[hybrid DFT (HSE06)] a Si vacancy near the interface of Si4O5N2 on Si(001), 3.4 Å into the Si from interface 1, at a site bonded to 4 Si (remark: one site in one model; a nearby site is lower; a lower state of another sort isn't counted; a broken-symmetry spin state; this method missed its lab check): thermodynamic transition level ε(0/-1) relative to the valence band maximum of amorphous Si4O5N2 = 3.23 eV, (0/-1) charge transition level below the CBM of amorphous Si4O5N2 = 2.77 eV